Simulation summary

- Ta4FeP (P4/mcc), -2.4% biaxial strain in the (001) plane: SevenNet-l3i5 (machine-learned potential) strain energy Es 7.777 meV per atom, average in-plane stress (σxx + σyy)/2 (tensile > 0) -3.205 GPa